Within HSE06, O_i in the interface region of Al$_2$O$_3$ on Ga-terminated GaAs(001) (1.0 Å into the amorphous Al2O3 from interface 2, the lower cation-terminated (001) face of GaAs against Al2O3, bonded to 1 Al + 2 Ga at charge +2, bonded to 1 Al + 2 Ga at charge -2) (remark: one site in one model; shallow levels aren't counted; includes a wider rearrangement of the stack; the defect moves or rebonds away from this site; its depth differs with its charge) is found to have a stable charge state at the VBM of GaAs of 2 e and a stable defect charge state at E$_F$ = E$_C$ of GaAs of -2 e.